DFT results

1. monoclinic HfO2(001) after amination, with bridge-bonded NH2 at 3.8 nm⁻² and bridge-bonded OH at 3.8 nm⁻², O atom (in C2H3O2; bonded to C, and to 2 Hf of the surface) of reacted acetic acid (split into C2H3O2 (on Hf) and H (on N)), coverage 0.95 per nm²: r2SCAN ΔSCF on r2SCAN+rVV10 geometries (remark: its lab check passed, but had no case like this; the surface is metastable, as it has a lower form; other products may be lower) EB(O 1s) (adsorbate-free surface E_vac = 0, calibrated to one experimental line) 536.43 eV, O 1s binding energy shift relative to the substrate peak 1.72 eV, initial-state component of the O 1s binding energy shift with respect to the substrate line 0.86 eV, final-state component of the O 1s CLS (referenced to the substrate line) 0.86 eV
2. dried a-SiO2 slab with a free OH coverage of 1.4 nm⁻² and strained Si exposed at the surface, surface O atom (bonded to Cl of the adsorbate; 1.3 Å above the adsorbate-free surface's top heavy atom) beside reacted ClF3 (split into ClFO (with O from the slab, with no bond to the surface) and 2 × F (on Si)), coverage 0.69 per nm²: HSE06 ΔSCF on r2SCAN+rVV10 geometries (remark: its lab check passed, but had no case like this; one small patch, and a learned potential made the glass; the surface is metastable, as it has a lower form; other products may be lower; less sure, as electrons probably drifted into a level that the hole pulls down) EB(O 1s) (adsorbate-free surface E_vac = 0, calibrated to one experimental line) 539.77 eV, O 1s binding energy shift relative to the substrate peak 1.61 eV
3. amorphous Al2O3 with a surface OH density of 7.2 nm⁻², surface O atom (bonded to 3 Al; accepting an H bond from O; 2.9 Å below the adsorbate-free surface's top heavy atom) beside intact adsorbed GeCl4, coverage 0.90 per nm²: PBEsol ΔSCF on r2SCAN+rVV10 geometries (remark: its lab check passed, but had no case like this; one small patch, and a learned potential made the glass; the surface is metastable, as it has a lower form; a bond of the surface opens) EB(O 1s) (adsorbate-free surface E_vac = 0, calibrated to one experimental line) 536.11 eV, O 1s binding energy shift relative to the substrate peak 0.07 eV
4. clean monoclinic ZrO2(001) surface, surface O atom (bonded to 2 Zr; 0.2 Å below the surface's top heavy atom; one of 8 alike): PBEsol ΔSCF on r2SCAN+rVV10 geometries (remark: its lab check passed, but had no case like this; the surface is metastable, as it has a lower form) O 1s BE (vs. E_vac, one-point calibration to experiment) 535.03 eV, O 1s binding energy shift relative to the substrate peak -0.78 eV
5. clean amorphous InGaZnO4 surface, surface O atom (bonded to Ga and In, and to Zn of the adsorbate; 0.1 Å below the adsorbate-free surface's top heavy atom) beside intact adsorbed ZnCl2, coverage 0.86 per nm²: r2SCAN ΔSCF on r2SCAN+rVV10 geometries (remark: its lab check passed, but had no case like this; one small patch, and a learned potential made the glass) EB(O 1s) (adsorbate-free surface E_vac = 0, calibrated to one experimental line) 536.50 eV, O 1s binding energy shift relative to the substrate peak 0.47 eV, initial-state component of the O 1s binding energy shift with respect to the substrate line 0.27 eV, final-state component of the O 1s CLS (referenced to the substrate line) 0.20 eV
6. amorphous HfO2 sandwiched between W(110) electrodes with 6.2 additional O atoms/nm², O atom (bonded to 3 Hf at 2.02 to 2.07 Å; 4.0 Å into the amorphous HfO2 from the electrode's outer plane) in a stack: LAK ΔSCF on r2SCAN geometries (remark: atoms' shifts narrowly missed their lab check; one small model of the interface; the stack has a lower, rebuilt form; the oxide's binding energies are probably too high) oxygen 1s photoelectron binding energy Eb below the Fermi level, calibrated to one experimental reference line 531.27 eV
7. Si0.5Ge0.5(100)-(2×1) with the dangling bond of every dimer atom saturated by one H, O atom (in ClMoO2; bonded to Mo; one of 2 alike) of the adsorbed product of the step Si-H* + MoO2Cl2 → Si-MoO2Cl* + HCl, coverage 0.82 per nm²: HSE06 ΔSCF on r2SCAN+rVV10 geometries (remark: its lab check passed, but had no case like this; one random arrangement of the alloy; the product may have lower forms; less sure, as electrons probably drifted into a level that the hole pulls down) EB(O 1s) (adsorbate-free surface E_vac = 0, calibrated to one experimental line) 535.12 eV
8. TiN(001)/a-Al2O3/TiN(001) stack with 5.2 extra O atoms per nm², O atom (bonded to 3 Al at 1.91 to 2.00 Å and 1 Ti at 2.04 Å; 2.0 Å into the amorphous Al2O3 from the electrode's outer plane) in a stack: LAK ΔSCF on r2SCAN geometries (remark: atoms' shifts narrowly missed their lab check; one small model of the interface; the stack has a lower, rebuilt form; the oxide's binding energies are probably too high) oxygen 1s photoelectron binding energy Eb below the Fermi level, calibrated to one experimental reference line 530.81 eV